Simulation summary

Formula & System & Functional & Remark & Vertical charge transition level above the Si VBM (charge +1 → 0) [eV] & Relaxation energy after the vertical transition from charge +1 to 0 [eV] & ΔQ (+1/0) [amu^½ Å] \\
\hline
a Si vacancy near the interface of SiO2 on Si(111) & 0.7 Å into the Si from interface 2, at a site bonded to 1 O + 3 Si & HSE & one site in one model; one charge is only metastable; not converged with the cell's size; this method missed its lab check & 0.21 & 0.27 & 3.9 \\